DFT results

Cs2Ni3S4 in Fmmm, orthorhombic / HSE06 / calculated E_g (direct) 2.80 eV
Li2O2Sr in P-3m1, trigonal / HSE06 / calculated E_g (direct) 5.93 eV